{"formula": "Ni3Al", "sg": "Pmmn", "case": "(001) surface, 8.6 Å film", "xc": "HSEsol", "computed electronic band gap [eV]": 0.00, "experimental value": "bulk Ni3Al (Cu3Au type, Pm-3m): band gap 0 eV (a metal, no gap)"}
{"formula": "triclinic Pt2MoSeS4Te", "sg": "P1, triclinic", "xc": "CAM-B3LYP", "computed electronic band gap [eV]": 2.95}
{"formula": "scheelite-type LuVO4", "sg": "I41/a", "xc": "HSE06", "computed electronic band gap [eV]": 4.30, "experimental value": "LuVO4 (I41/amd): band gap 3.8 eV (single crystal)"}
{"formula": "Sn4Ir", "case": "thin (100)-oriented layer, ≈13 Å thick, Sn → Ga substitution at the outermost Sn sites", "xc": "HSE06", "computed electronic band gap [eV]": 0.00}
{"formula": "tetragonal FeRu2V5(100) slab", "sg": "I4/mmm, tetragonal", "case": "10.3 Å thin film", "xc": "HSE06", "computed electronic band gap [eV]": 0.00}
{"formula": "rhombohedral ZnRh4Zr2Sc(11-20) slab", "sg": "R-3m, rhombohedral", "case": "6.7 Å thin film", "xc": "r2SCAN", "computed electronic band gap [eV]": 0.00}
{"formula": "tetragonal AuPtLaSi2(100) slab", "sg": "P4/nmm, tetragonal", "case": "8.6 Å thin film", "xc": "SCAN+rVV10", "computed electronic band gap [eV]": 0.00}
{"formula": "tetragonal CuPd8(110) slab", "sg": "I4/mmm, tetragonal", "case": "11.5 Å thin film", "xc": "HISS", "computed electronic band gap [eV]": 0.00}